Calculated properties

Q: What does AM05 give for GaMo6Rh (space group Pm-3, no. 200)?
A: The density of states within about 0.4 eV of the Fermi energy is 0.915 states/eV per atom.

Task: estimate the DFT-PBEsol result for Ir3Mn (space group P63/mmc, no. 194) (remark: not the ground state).
Answer: density of states within about 0.4 eV of the Fermi energy 1.034 states/eV per atom, near-EF spin polarization 40.87 % and highest spin moment of any atom 1.947 Bohr magnetons

Q: What does EV93 give for Al2GaMn (space group P63/mmc, no. 194)?
A: The density of states within about 0.4 eV of the Fermi energy is 0.638 states/eV per atom, the near-EF spin polarization is -71.05 % and the highest spin moment of any atom is 1.617 Bohr magnetons.

Q: What does HISS give for CoMoTa (space group P-4m2, no. 115) (2 + 2 superlattice)?
A: The density of states within about 0.4 eV of the Fermi energy is 0.668 states/eV per atom.